DFT results

Crystal  System  Method  Remark  Result
Pd atom dissolved interstitially in amorphous Ru72B28  initially placed in the largest voids and relaxed, averaged over sites  RPBE on r2SCAN geometries  the same calculation in r2SCAN missed its lab check; a learned potential made the glass; single hops understate the barrier to diffusion  barrier of the easiest single hop 1.78 eV
zinc blende cadmium telluride  Te on the Cd site, charge 0, atom: Te with 3 Cd at 2.76 Å, 2.8 Å from the defect  HSE06 ΔSCF on r2SCAN geometries  such values missed their lab check, which had only other elements  core-level Te 3d binding-energy shift (relative to the perfect crystal) -0.62 eV